Computed values

1. monoclinic GeO6Si2 (space group C2, monoclinic): rigid-ion Morse (force field) mixing energy relative to SiO2 and GeO2 in the P3221 structure 7.776 meV per atom